Calculations on HfTiBS (P63mc) with DFT-HSE06 yield a density of states within about 0.2 eV of the Fermi level of 0.351 states/eV per atom.